DFT (r2SCAN) predicts that hexagonal La3FeInS7 (lanthanum iron indium sulfide) (P63, #173) has a nearest neighbours (In–S) of 2.40 Å, a nearest neighbours (Fe–S) of 2.52 Å and a nearest neighbours (La–S) of 2.88 Å.

DFT (r2SCAN) predicts that tetragonal IrTaO4 (iridium tantalum oxide) (I41md, #109) has a nearest neighbours (Ta–O) of 1.92 Å and a nearest neighbours (Ir–O) of 1.99 Å.

DFT (r2SCAN) gives rhombohedral Sr7Hf(BO3)6 (R-3, #148) a nearest neighbours (B–O) of 1.36 Å, a nearest neighbours (Hf–O) of 2.07 Å and a nearest neighbours (Sr–O) of 2.48 Å.

DFT (r2SCAN) gives tetragonal SiS2 (I-42d, #122) a nearest neighbours (Si–S) of 2.14 Å.